Relaxed structures from a DFT study of these cases:
- the A step (close-packed, with a square microfacet) on the Ti-ended (111) surface of TiN (Fm-3m); unreconstructed, one layer high
- the B step (close-packed, with a triangular microfacet) on the Ti-ended (111) surface of TiN (Fm-3m); unreconstructed, one layer high
- the open step along [11-2] on the Ti-ended (111) surface of TiN (Fm-3m); unreconstructed, one layer high

They can include metastable forms, forms that only their symmetry keeps from distorting, and reference structures, such as a clean host or a free molecule. Many lattices were held, and may come from another functional.

A slab (24 N and 29 Ti atoms), relaxed in PBEsol:
53
Lattice="5.1573 0 0 0.8595 7.8308 0 0 0 24.9" pbc="T T F"
Ti 2.509 3.659 6.174
Ti 5.207 5.049 6.59
Ti 2.587 6.477 6.993
N 0.865 3.261 7.079
Ti 4.268 0.086 7.458
N 3.464 4.71 7.556
Ti 1.701 1.58 7.959
N 0.871 6.166 8.022
Ti 4.384 2.985 8.34
N 3.447 7.568 8.464
Ti 1.756 4.37 8.766
N 5.136 1.14 8.939
Ti 4.301 5.772 9.188
N 2.575 2.55 9.459
Ti 1.738 7.191 9.646
N 5.16 3.972 9.924
Ti 3.45 0.76 10.117
N 2.588 5.393 10.389
Ti 0.836 2.15 10.62
N 5.161 6.797 10.838
Ti 3.418 3.565 11.058
N 1.727 0.375 11.296
Ti 0.848 4.984 11.513
N 4.3 1.796 11.77
Ti 3.425 6.412 12.007
N 1.718 3.211 12.227
Ti 0 0 12.45
N 4.299 4.62 12.673
Ti 2.591 1.419 12.893
N 1.717 6.035 13.13
Ti 5.169 2.847 13.387
N 4.29 7.456 13.604
Ti 2.599 4.265 13.842
N 0.856 1.034 14.062
Ti 5.181 5.681 14.28
N 3.429 2.438 14.511
Ti 2.567 7.07 14.783
N 0.856 3.859 14.976
Ti 4.279 0.64 15.254
N 3.442 5.281 15.441
Ti 1.716 2.059 15.712
N 0.881 6.691 15.961
Ti 4.261 3.461 16.134
N 2.57 0.263 16.436
Ti 1.632 4.845 16.56
N 5.145 1.665 16.878
Ti 4.316 6.251 16.941
N 2.552 3.121 17.344
Ti 1.748 7.745 17.442
N 5.152 4.569 17.821
Ti 3.43 1.354 17.907
Ti 0.81 2.782 18.31
Ti 3.508 4.172 18.726

A slab (42 N and 46 Ti atoms), relaxed in PBEsol:
88
Lattice="5.1573 0 0 -1.7191 9.2576 0 0 0 29.6" pbc="T T F"
Ti 2.189 4.587 6.203
Ti -0.374 6.097 6.534
N 2.935 2.946 6.821
Ti 2.17 7.555 6.884
N 0.465 4.391 7.118
Ti -0.448 8.986 7.282
N 3.042 5.826 7.525
Ti 3.78 1.313 7.625
N 0.451 7.282 7.92
Ti 1.304 2.715 8.028
Ti 3.932 4.086 8.32
N 3.012 8.717 8.292
N 2.135 0.878 8.708
Ti 1.324 5.538 8.759
N 4.698 2.306 9.115
Ti -1.272 6.931 9.112
N 2.149 3.753 9.537
Ti 1.309 8.391 9.487
Ti 0.422 0.56 9.873
N -0.418 5.193 9.925
Ti 2.99 1.983 10.298
N 2.157 6.637 10.318
Ti 0.397 3.42 10.698
N -0.428 8.063 10.691
N 3.867 0.243 11.084
Ti 3.004 4.862 11.099
N 1.284 1.678 11.473
Ti 0.43 6.304 11.499
N 3.863 3.113 11.869
Ti 2.997 7.741 11.883
N 1.285 4.549 12.251
Ti 0.42 9.177 12.27
N 3.866 5.986 12.643
Ti 4.73 1.363 12.654
Ti 2.158 2.808 13.04
N 1.289 7.426 13.037
Ti -0.42 4.242 13.439
N -1.292 8.862 13.427
N 3.004 1.038 13.819
Ti 2.157 5.679 13.824
N 0.426 2.471 14.207
Ti -0.423 7.107 14.203
N 3.008 3.91 14.602
Ti 2.152 8.539 14.597
Ti 1.287 0.719 15.003
N 0.431 5.348 14.998
Ti 3.861 2.151 15.397
N 3.012 6.786 15.393
Ti 1.281 3.579 15.776
N 0.434 8.22 15.781
N 4.73 0.396 16.173
Ti 3.858 5.015 16.161
N 2.149 1.832 16.563
Ti 1.28 6.45 16.56
Ti -1.292 7.895 16.946
N -0.428 3.271 16.957
Ti 3.019 0.08 17.33
N 2.153 4.709 17.349
Ti 0.441 1.516 17.717
N -0.425 6.145 17.731
Ti 3.008 2.954 18.101
N 2.155 7.58 18.127
Ti 0.434 4.396 18.501
N -0.429 9.015 18.516
N 3.866 1.194 18.909
Ti 3.042 5.837 18.902
N 1.281 2.62 19.282
Ti 0.448 7.274 19.302
N 3.857 4.065 19.675
Ti 3.016 8.698 19.727
Ti 2.129 0.867 20.113
N 1.289 5.505 20.063
Ti 4.71 2.327 20.488
N -1.26 6.951 20.485
Ti 2.114 3.72 20.841
N 1.303 8.38 20.892
N 0.427 0.54 21.308
Ti -0.493 5.172 21.28
Ti 2.134 6.542 21.572
N 2.987 1.976 21.68
Ti -0.342 7.944 21.975
N 0.396 3.432 22.075
Ti 3.886 0.271 22.318
N 2.973 4.867 22.482
Ti 1.268 1.702 22.716
N 0.503 6.312 22.779
Ti 3.813 3.161 23.066
Ti 1.25 4.67 23.397

A slab (30 N and 34 Ti atoms), relaxed in PBEsol:
64
Lattice="5.1573 0 0 -1.7191 9.2576 0 0 0 24.9" pbc="T T F"
Ti 3.901 3.95 6.197
Ti 1.339 5.46 6.528
N 4.65 2.31 6.82
Ti -1.272 6.918 6.88
N 2.179 3.753 7.117
Ti 1.266 8.35 7.281
N -0.399 5.189 7.521
Ti 0.335 0.678 7.624
N 2.168 6.645 7.915
Ti 3.019 2.079 8.028
Ti 0.488 3.45 8.314
N -0.428 8.082 8.287
N 3.852 0.242 8.705
Ti 3.043 4.903 8.751
N 1.258 1.67 9.112
Ti 0.446 6.294 9.104
N 3.864 3.114 9.529
Ti 3.028 7.754 9.483
N 1.298 4.555 9.916
Ti 0.419 9.181 9.873
Ti 4.706 1.348 10.304
N 3.875 5.999 10.313
Ti 2.115 2.788 10.709
N 1.291 7.426 10.688
Ti -0.437 4.22 11.099
N -1.289 8.86 11.082
N 3.002 1.036 11.474
Ti 2.141 5.656 11.485
N 0.422 2.47 11.868
Ti -0.442 7.091 11.875
N 3.006 3.91 12.253
Ti 2.141 8.535 12.262
Ti 1.298 0.723 12.638
N 0.433 5.348 12.647
Ti 3.88 2.166 13.025
N 3.016 6.787 13.032
Ti 1.297 3.602 13.415
N 0.436 8.221 13.426
N 4.727 0.397 13.818
Ti 3.875 5.037 13.801
N 2.147 1.832 14.212
Ti 1.323 6.47 14.191
N -0.437 3.258 14.587
Ti -1.268 7.91 14.596
Ti 3.019 0.077 15.027
N 2.141 4.703 14.984
Ti 0.41 1.504 15.417
N -0.426 6.143 15.371
Ti 2.993 2.963 15.796
N 2.18 7.588 15.788
Ti 0.395 4.354 16.149
N -0.414 9.016 16.195
N 3.866 1.176 16.613
Ti 2.95 5.808 16.586
Ti 0.419 7.178 16.872
N 1.27 2.612 16.985
Ti 3.103 8.58 17.276
N 3.837 4.069 17.379
Ti 2.172 0.907 17.619
N 1.259 5.504 17.783
Ti 4.71 2.34 18.02
N -1.212 6.948 18.08
Ti 2.099 3.798 18.372
Ti -0.462 5.308 18.703

A slab (41 N and 47 Ti atoms), relaxed in PBEsol:
88
Lattice="5.1573 0 0 -1.7191 9.2576 0 0 0 30" pbc="T T F"
Ti 0.793 3.97 6.201
Ti 3.491 5.375 6.545
Ti 0.872 6.815 6.871
N 4.303 3.621 7.129
Ti 3.439 8.291 7.265
N 1.745 5.09 7.535
Ti 2.552 0.464 7.657
N -0.85 6.566 7.925
Ti -0.026 1.983 8.085
N 1.724 7.998 8.295
Ti 2.658 3.405 8.398
N 0.863 0.175 8.688
Ti 0.034 4.809 8.755
N 3.415 1.596 9.096
Ti 2.574 6.238 9.104
N 0.854 3.032 9.544
Ti 0.009 7.673 9.496
N 3.439 4.479 9.935
Ti 2.587 9.106 9.885
Ti 1.728 1.273 10.275
N 0.867 5.921 10.321
Ti 4.275 2.69 10.708
N 3.439 7.346 10.698
Ti 1.698 4.139 11.094
N 0.862 8.78 11.088
N 0.003 0.956 11.481
Ti -0.862 5.577 11.484
N 2.577 2.395 11.875
Ti 1.721 7.024 11.89
N -0.004 3.833 12.263
Ti -0.87 8.461 12.275
N 2.575 5.267 12.645
Ti 3.43 0.634 12.664
Ti 0.866 2.088 13.046
N -0.002 6.705 13.031
Ti 3.449 3.532 13.448
N 2.578 8.146 13.431
N 1.714 0.322 13.824
Ti 0.864 4.966 13.84
N 4.292 1.755 14.21
Ti 3.443 6.397 14.212
N 1.716 3.19 14.603
Ti 0.864 7.823 14.599
Ti 0 0 15
N -0.86 4.629 15
Ti 2.574 1.434 15.401
N 1.722 6.068 15.397
Ti -0.005 2.861 15.788
N -0.854 7.503 15.79
Ti 2.574 4.292 16.16
N 1.724 8.936 16.176
N 0.86 1.112 16.569
Ti -0.01 5.726 16.552
N 3.44 2.552 16.969
Ti 2.572 7.17 16.954
Ti 0.008 8.624 17.336
N 0.863 3.991 17.355
Ti 4.309 0.796 17.725
N 3.442 5.424 17.737
Ti 1.717 2.233 18.11
N 0.861 6.863 18.125
Ti 4.301 3.68 18.516
N 3.435 8.301 18.519
N 2.576 0.478 18.912
Ti 1.741 5.118 18.906
N -0.001 1.912 19.302
Ti -0.837 6.568 19.292
N 2.571 3.337 19.679
Ti 1.71 7.985 19.725
Ti 0.851 0.151 20.115
N -0.001 4.778 20.065
Ti 3.429 1.585 20.504
N 2.584 6.225 20.456
Ti 0.864 3.02 20.896
N 0.023 7.662 20.904
Ti 3.404 4.449 21.245
N 2.575 9.083 21.312
Ti 0.78 5.852 21.602
N 1.714 1.259 21.705
Ti 3.464 7.275 21.915
N 4.288 2.692 22.075
Ti 0.886 8.793 22.343
N 1.693 4.167 22.465
Ti 0 0.966 22.735
N -0.865 5.637 22.871
Ti 2.566 2.442 23.129
Ti -0.053 3.882 23.455
Ti 2.645 5.288 23.799

A slab (29 N and 35 Ti atoms), relaxed in PBEsol:
64
Lattice="5.1573 0 0 -1.7191 9.2576 0 0 0 25.3" pbc="T T F"
Ti 2.506 3.339 6.196
Ti 0.048 4.742 6.54
Ti 2.588 6.183 6.869
N 0.863 2.99 7.131
Ti -0.002 7.661 7.263
N 3.462 4.456 7.532
Ti 2.548 9.089 7.658
N 0.867 5.934 7.918
Ti 1.691 1.351 8.087
N 3.442 7.366 8.29
Ti 4.375 2.776 8.398
N 0.863 8.801 8.687
Ti 1.755 4.177 8.75
N -0.026 0.963 9.09
Ti -0.865 5.606 9.097
N 2.571 2.397 9.538
Ti 1.728 7.041 9.49
N -0.002 3.844 9.927
Ti -0.851 8.472 9.88
Ti 3.445 0.639 10.282
N 2.585 5.285 10.315
Ti 0.837 2.059 10.718
N 0.001 6.71 10.696
Ti 3.419 3.5 11.103
N 2.583 8.143 11.088
N 1.724 0.315 11.479
Ti 0.854 4.93 11.47
N 4.295 1.752 11.876
Ti 3.436 6.371 11.874
N 1.716 3.195 12.271
Ti 0.848 7.815 12.27
Ti 0 0 12.65
N -0.86 4.629 12.65
Ti 2.59 1.442 13.03
N 1.723 6.063 13.029
Ti 0.003 2.887 13.426
N -0.857 7.506 13.424
Ti 2.584 4.328 13.83
N 1.714 8.942 13.821
N 0.855 1.115 14.212
Ti 0.02 5.757 14.197
N 3.437 2.548 14.604
Ti 2.602 7.199 14.582
N 0.854 3.973 14.985
Ti -0.007 8.619 15.018
Ti 4.289 0.786 15.42
N 3.44 5.414 15.373
Ti 1.711 2.216 15.81
N 0.867 6.861 15.762
Ti 4.303 3.652 16.203
N 3.465 8.295 16.21
Ti 1.683 5.08 16.55
N 2.575 0.456 16.613
Ti -0.936 6.481 16.902
N -0.004 1.892 17.01
Ti 1.747 7.907 17.213
N 2.571 3.324 17.382
Ti 0.89 0.169 17.642
N -0.024 4.801 17.768
Ti 3.44 1.596 18.037
N 2.575 6.268 18.169
Ti 0.85 3.074 18.431
Ti 3.391 4.515 18.76
Ti 0.933 5.918 19.104

A slab (63 N and 70 Ti atoms), relaxed in PBEsol:
133
Lattice="5.1573 0 0 0.8595 13.6178 0 0 0 30.3" pbc="T T F"
Ti 2.188 3.826 6.188
Ti 4.785 5.352 6.389
Ti 2.182 6.822 6.604
N 2.933 2.246 6.95
Ti 4.746 8.297 6.864
N 0.465 3.711 7.124
Ti 2.155 9.772 7.13
N 3.044 5.17 7.406
Ti 4.721 11.258 7.409
N 0.456 6.65 7.673
Ti 2.118 12.71 7.684
Ti 3.774 0.691 7.891
N 3.023 8.113 7.927
Ti 1.301 2.121 8.17
N 5.592 9.587 8.189
Ti 3.931 3.511 8.346
N 3.007 11.055 8.457
Ti 1.328 4.989 8.655
N 5.579 12.521 8.715
Ti 3.884 6.422 8.88
N 2.13 0.349 9.009
Ti 1.3 7.899 9.141
N 4.698 1.808 9.293
Ti 3.87 9.366 9.404
N 2.148 3.284 9.586
Ti 1.296 10.819 9.678
N 4.739 4.752 9.846
Ti 3.878 12.291 9.933
N 2.16 6.225 10.112
Ti 0.417 0.131 10.194
N 4.733 7.677 10.363
Ti 2.986 1.587 10.496
N 2.152 9.144 10.629
Ti 0.397 3.055 10.778
N 4.726 10.608 10.894
Ti 3.004 4.527 11.054
N 2.147 12.073 11.158
Ti 0.434 5.992 11.322
N 4.724 13.536 11.426
Ti 3.012 7.461 11.578
N 1.28 1.38 11.692
Ti 5.591 8.923 11.84
N 3.86 2.845 11.963
Ti 3.006 10.384 12.108
N 1.283 4.309 12.22
Ti 5.574 11.853 12.371
N 3.866 5.778 12.487
Ti 2.998 13.319 12.637
N 1.293 7.248 12.753
Ti 4.73 1.172 12.896
N 3.871 8.713 13.017
Ti 2.157 2.647 13.154
N 1.292 10.178 13.282
Ti 4.735 4.107 13.423
N 3.867 11.64 13.548
Ti 2.149 5.569 13.686
N 1.285 13.102 13.816
Ti 4.727 7.03 13.939
N 3.003 0.949 14.084
Ti 2.15 8.492 14.209
N 0.427 2.415 14.351
Ti 4.735 9.962 14.472
N 3.009 3.881 14.62
Ti 2.16 11.424 14.74
N 0.43 5.346 14.887
Ti 4.733 12.886 15.013
N 3.008 6.809 15.15
Ti 1.283 0.732 15.287
N 5.586 8.272 15.413
Ti 3.856 2.194 15.56
N 3.008 9.737 15.68
Ti 1.282 3.656 15.828
N 5.59 11.203 15.949
Ti 3.867 5.125 16.091
N 3.014 12.668 16.216
Ti 1.289 6.587 16.361
N 4.732 0.515 16.484
Ti 3.868 8.049 16.614
N 2.15 1.978 16.752
Ti 1.282 9.511 16.877
N 4.725 3.44 17.018
Ti 3.86 10.971 17.146
N 2.146 4.904 17.283
Ti 1.287 12.446 17.404
N 4.724 6.37 17.547
Ti 3.019 0.299 17.663
N 2.151 7.84 17.813
Ti 0.443 1.765 17.929
N 4.733 9.308 18.08
Ti 3.011 3.234 18.192
N 2.156 10.773 18.337
Ti 0.426 4.695 18.46
N 4.736 12.238 18.608
Ti 3.005 6.157 18.722
N 1.293 0.082 18.874
Ti 5.583 7.626 18.978
N 3.87 1.545 19.142
Ti 3.013 9.091 19.246
N 1.291 3.01 19.406
Ti 5.62 10.563 19.522
N 3.865 4.474 19.671
Ti 3.031 12.031 19.804
N 1.284 5.94 19.937
Ti 5.6 13.486 20.106
N 3.857 7.393 20.188
Ti 2.139 1.327 20.367
N 1.278 8.865 20.454
Ti 4.721 2.799 20.622
N 3.869 10.334 20.714
Ti 2.147 4.251 20.896
N 1.319 11.81 21.007
Ti 4.717 5.718 21.159
N 3.886 13.268 21.291
Ti 2.133 7.195 21.42
N 0.438 1.096 21.585
Ti 4.688 8.628 21.645
N 3.01 2.563 21.843
Ti 2.086 10.107 21.954
N 0.424 4.031 22.111
Ti 4.716 11.497 22.13
N 2.994 5.505 22.373
Ti 2.243 12.927 22.409
Ti 3.899 0.907 22.616
N 5.56 6.968 22.627
Ti 1.296 2.36 22.891
N 2.972 8.448 22.894
Ti 3.862 3.845 23.17
N 5.552 9.907 23.176
Ti 1.271 5.32 23.436
N 3.084 11.371 23.35
Ti 3.835 6.795 23.696
Ti 1.232 8.265 23.911
Ti 3.829 9.792 24.112

A slab (45 N and 52 Ti atoms), relaxed in PBEsol:
97
Lattice="5.1573 0 0 0.8595 13.6178 0 0 0 25.6" pbc="T T F"
Ti 3.905 3.393 6.23
Ti 1.344 4.92 6.428
Ti 3.899 6.39 6.642
Ti 1.307 7.866 6.901
N 4.65 1.814 6.996
N 2.182 3.279 7.168
Ti 3.872 9.342 7.169
N 4.763 4.739 7.448
Ti 1.279 10.828 7.452
N 2.175 6.218 7.715
Ti 3.835 12.279 7.733
Ti 0.332 0.263 7.94
N 4.742 7.68 7.968
Ti 3.02 1.694 8.217
N 2.154 9.154 8.23
Ti 0.492 3.082 8.385
N 4.726 10.622 8.5
Ti 3.046 4.559 8.693
N 2.141 12.09 8.758
Ti 0.445 5.99 8.92
N 4.707 13.536 9.053
Ti 3.019 7.467 9.181
N 1.258 1.378 9.337
Ti 5.59 8.932 9.442
N 3.866 2.854 9.629
Ti 3.015 10.386 9.716
N 1.3 4.321 9.886
Ti 5.599 11.86 9.978
N 3.878 5.792 10.152
Ti 2.995 13.32 10.243
N 1.293 7.243 10.398
Ti 4.702 1.158 10.548
N 3.869 8.709 10.666
Ti 2.112 2.627 10.827
N 1.286 10.173 10.933
Ti 4.72 4.097 11.102
N 3.866 11.639 11.202
Ti 2.153 5.565 11.368
N 1.289 13.103 11.472
Ti 4.734 7.027 11.626
N 3.003 0.95 11.741
Ti 2.151 8.482 11.881
N 0.424 2.414 12.012
Ti 4.717 9.938 12.142
N 3.002 3.874 12.269
Ti 2.132 11.404 12.409
N 0.426 5.341 12.534
Ti 4.717 12.88 12.673
N 3.008 6.809 12.8
Ti 1.3 0.737 12.927
N 5.591 8.277 13.066
Ti 3.885 2.214 13.191
N 3.015 9.744 13.331
Ti 1.3 3.68 13.458
N 5.592 11.204 13.588
Ti 3.866 5.136 13.719
N 3.014 12.668 13.859
Ti 1.282 6.59 13.974
N 4.728 0.514 14.128
Ti 3.864 8.053 14.232
N 2.151 1.978 14.398
Ti 1.297 9.521 14.498
N 4.73 3.445 14.667
Ti 3.905 10.991 14.773
N 2.147 4.908 14.934
Ti 1.315 12.46 15.052
N 4.724 6.374 15.202
Ti 3.022 0.298 15.357
N 2.139 7.825 15.448
Ti 0.418 1.758 15.622
N 4.717 9.297 15.714
Ti 3.002 3.232 15.884
N 2.151 10.764 15.971
Ti 0.427 4.685 16.158
N 4.759 12.24 16.263
Ti 2.998 6.151 16.419
N 1.31 0.082 16.547
Ti 5.572 7.628 16.68
N 3.876 1.527 16.842
Ti 2.971 9.059 16.907
N 1.291 2.995 17.1
Ti 5.524 10.536 17.215
N 3.863 4.464 17.37
Ti 2.997 11.924 17.383
N 1.275 5.938 17.632
Ti 5.684 13.355 17.66
Ti 2.182 1.338 17.867
N 3.842 7.399 17.885
Ti 4.738 2.79 18.148
N 1.254 8.879 18.152
Ti 2.144 4.276 18.431
N 3.835 10.338 18.432
N 1.367 11.804 18.604
Ti 4.71 5.752 18.699
Ti 2.117 7.228 18.958
Ti 4.673 8.698 19.172
Ti 2.112 10.224 19.37

A slab (62 N and 71 Ti atoms), relaxed in PBEsol:
133
Lattice="5.1573 0 0 0.8595 13.6178 0 0 0 30.6" pbc="T T F"
Ti 0.791 3.191 6.194
Ti 3.488 4.621 6.418
Ti 0.871 6.078 6.619
Ti 3.441 7.575 6.874
Ti 0.86 9.035 7.138
N 4.302 2.927 7.152
N 1.746 4.424 7.432
Ti 3.436 10.51 7.41
N 4.306 5.922 7.696
Ti 0.856 11.992 7.681
N 1.724 7.379 7.941
Ti 3.408 13.454 7.947
Ti 5.13 1.377 8.244
N 4.3 8.852 8.205
Ti 2.654 2.821 8.432
N 1.717 10.321 8.463
Ti 5.192 4.247 8.667
N 4.297 11.79 8.731
Ti 2.573 5.699 8.894
N 1.721 13.248 9.002
Ti 5.16 7.172 9.155
N 3.416 1.082 9.289
Ti 2.579 8.634 9.415
N 0.854 2.55 9.609
Ti 5.158 10.1 9.681
N 3.439 4.023 9.871
Ti 2.582 11.558 9.951
N 0.865 5.495 10.13
Ti 5.164 13.023 10.218
N 3.438 6.95 10.38
Ti 1.728 0.861 10.486
N 0.86 8.415 10.64
Ti 4.277 2.313 10.801
N 3.44 9.876 10.907
Ti 1.7 3.789 11.064
N 0.86 11.337 11.174
Ti 4.295 5.257 11.326
N 3.439 12.802 11.443
Ti 1.723 6.73 11.599
N 5.158 0.646 11.712
Ti 4.299 8.193 11.857
N 2.574 2.113 11.982
Ti 1.721 9.651 12.116
N 5.151 3.581 12.246
Ti 4.296 11.119 12.384
N 2.574 5.046 12.504
Ti 1.709 12.588 12.652
N 5.156 6.513 12.765
Ti 3.432 0.437 12.925
N 2.58 7.982 13.032
Ti 0.866 1.911 13.174
N 5.16 9.447 13.297
Ti 3.444 3.38 13.445
N 2.58 10.909 13.559
Ti 0.859 4.844 13.71
N 5.156 12.372 13.829
Ti 3.437 6.305 13.961
N 1.713 0.218 14.101
Ti 0.859 7.765 14.222
N 4.293 1.684 14.368
Ti 3.438 9.227 14.49
N 1.718 3.15 14.637
Ti 0.867 10.695 14.757
N 4.297 4.615 14.904
Ti 3.448 12.155 15.024
N 1.718 6.078 15.169
Ti 0 0 15.3
N 4.298 7.539 15.431
Ti 2.569 1.463 15.576
N 1.72 9.003 15.696
Ti 5.149 2.923 15.843
N 4.299 10.467 15.963
Ti 2.579 4.391 16.11
N 1.724 11.933 16.232
Ti 5.158 5.853 16.378
N 4.304 13.4 16.499
Ti 2.58 7.313 16.639
N 0.861 1.246 16.771
Ti 5.157 8.774 16.89
N 3.437 2.708 17.041
Ti 2.572 10.238 17.155
N 0.857 4.171 17.303
Ti 5.151 11.707 17.426
N 3.437 5.636 17.568
Ti 2.584 13.181 17.675
N 0.861 7.105 17.835
Ti 4.308 1.03 17.948
N 3.443 8.572 18.096
Ti 1.721 2.499 18.216
N 0.866 10.036 18.354
Ti 4.295 3.967 18.484
N 3.442 11.505 18.618
Ti 1.718 5.425 18.743
N 0.859 12.972 18.888
Ti 4.293 6.888 19.001
N 2.577 0.816 19.157
Ti 1.722 8.361 19.274
N 5.157 2.28 19.426
Ti 4.317 9.829 19.536
N 2.577 3.742 19.693
Ti 1.74 11.305 19.799
N 5.157 5.203 19.96
Ti 4.289 12.757 20.114
N 2.579 6.668 20.22
Ti 0.853 0.594 20.382
N 5.152 8.123 20.47
Ti 3.435 2.06 20.649
N 2.578 9.595 20.729
Ti 0.859 3.518 20.919
N 5.163 11.068 20.991
Ti 3.438 4.984 21.185
N 2.601 12.535 21.311
Ti 0.857 6.446 21.445
N 4.296 0.37 21.598
Ti 3.443 7.919 21.706
N 1.72 1.828 21.869
Ti 0.825 9.371 21.933
N 4.3 3.297 22.137
Ti 3.363 10.797 22.168
N 1.717 4.766 22.395
Ti 0.886 12.241 22.356
Ti 2.609 0.164 22.653
N 4.293 6.239 22.659
Ti 5.161 1.626 22.919
N 1.71 7.696 22.904
Ti 2.581 3.108 23.19
N 4.271 9.194 23.168
N 1.714 10.69 23.448
Ti 5.157 4.583 23.462
Ti 2.576 6.042 23.726
Ti 5.146 7.54 23.981
Ti 2.529 8.996 24.182
Ti 5.226 10.426 24.406

A slab (44 N and 53 Ti atoms), relaxed in PBEsol:
97
Lattice="5.1573 0 0 0.8595 13.6178 0 0 0 25.8" pbc="T T F"
Ti 2.511 2.76 6.187
Ti 5.208 4.193 6.407
Ti 2.59 5.649 6.606
Ti 5.159 7.147 6.864
N 0.864 2.501 7.146
Ti 2.577 8.606 7.131
N 3.465 3.995 7.425
Ti 5.152 10.081 7.406
N 0.869 5.493 7.69
Ti 2.572 11.562 7.68
N 3.443 6.949 7.936
Ti 5.126 13.026 7.951
Ti 1.695 0.953 8.242
N 0.86 8.42 8.2
Ti 4.376 2.396 8.424
N 3.436 9.889 8.459
Ti 1.755 3.82 8.656
N 0.858 11.359 8.725
Ti 4.291 5.268 8.881
N 3.44 12.818 8.997
Ti 1.721 6.742 9.148
N 5.133 0.654 9.279
Ti 4.299 8.201 9.409
N 2.572 2.122 9.603
Ti 1.72 9.668 9.674
N 5.159 3.595 9.863
Ti 4.303 11.128 9.945
N 2.584 5.065 10.12
Ti 1.727 12.595 10.215
N 5.155 6.516 10.367
Ti 3.443 0.434 10.491
N 2.578 7.979 10.628
Ti 0.832 1.885 10.8
N 5.157 9.44 10.898
Ti 3.416 3.361 11.06
N 2.579 10.902 11.169
Ti 0.857 4.833 11.324
N 5.161 12.369 11.441
Ti 3.447 6.296 11.6
N 1.725 0.215 11.709
Ti 0.862 7.751 11.856
N 4.295 1.684 11.983
Ti 3.436 9.198 12.101
N 1.714 3.149 12.248
Ti 0.852 10.666 12.367
N 4.291 4.607 12.501
Ti 3.423 12.144 12.641
N 1.716 6.071 12.763
Ti 0 0 12.9
N 4.3 7.546 13.037
Ti 2.594 1.474 13.159
N 1.726 9.011 13.299
Ti 5.165 2.952 13.433
N 4.303 10.469 13.552
Ti 2.581 4.419 13.699
N 1.722 11.934 13.817
Ti 5.154 5.867 13.944
N 4.292 13.402 14.091
Ti 2.57 7.321 14.2
N 0.856 1.249 14.359
Ti 5.16 8.784 14.476
N 3.438 2.715 14.631
Ti 2.601 10.257 14.74
N 0.86 4.178 14.902
Ti 5.185 11.733 15
N 3.439 5.638 15.172
Ti 2.573 13.184 15.309
N 0.862 7.102 15.433
Ti 4.29 1.023 15.585
N 3.433 8.553 15.68
Ti 1.714 2.49 15.855
N 0.857 10.023 15.937
Ti 4.297 3.95 16.126
N 3.445 11.496 16.197
Ti 1.718 5.417 16.391
N 0.884 12.964 16.521
Ti 4.295 6.876 16.652
N 2.577 0.8 16.803
Ti 1.726 8.35 16.919
N 5.159 2.259 17.075
Ti 4.262 9.798 17.144
N 2.581 3.729 17.341
Ti 1.641 11.222 17.376
N 5.157 5.197 17.6
Ti 4.321 12.665 17.558
Ti 0.891 0.591 17.849
N 2.574 6.669 17.864
Ti 3.445 2.056 18.12
N 5.148 8.125 18.11
Ti 0.865 3.537 18.394
N 2.552 9.623 18.375
Ti 3.44 5.012 18.669
N 5.153 11.117 18.654
Ti 0.857 6.47 18.936
Ti 3.427 7.969 19.194
Ti 0.809 9.425 19.393
Ti 3.506 10.858 19.613
